First-principles data

[LDA] MgTl2HfTe4 (P4/nbm) (remark: doubtful: it includes the strain energy of another functional's geometry): energy per atom referenced to the I-42m atomic arrangement = 2.698 meV atom⁻¹
[HSE12s] HfSe6Zr2 (P-31c), (0001)-plane biaxial strain: +1%: computed electronic band gap = 1.0 eV